| compound | symmetry | functional | result |
|---|---|---|---|
| Al1 Ba1 Ga1 Sn2 | No. 119 | PBEsol | N(E) within ~0.2 eV of E_F 0.433 states/eV per atom; elastic constant C11 41.52 GPa; elastic constant C12 44.27 GPa; elastic constant C13 43.14 GPa; elastic constant C33 46.67 GPa; elastic constant C44 1.34 GPa |
| ordered MgInI1.5Br0.5Cl | No. 69 | MS2 | average electron effective mass 0.29 mₑ |